RPBE ΔSCF on r²SCAN+rVV10 geometries predicts that a surface Ru atom (bonded to 2 H, 6 Al and 4 Ru, and to B of the adsorbate; 0.2 Å above the adsorbate-free surface's top heavy atom) beside reacted B2H6 (split into B2H4 (on Ru) and 2 × H (on Ru)) on RuAl(110) (clean surface) (adsorbed at an areal density of 1.00/nm²) (remark: its lab check passed, but had no case like this; other products may be lower) has a ruthenium 3d5/2 core-electron binding energy shift (ΔCEBE) from the same level in the substrate of 0.76 eV.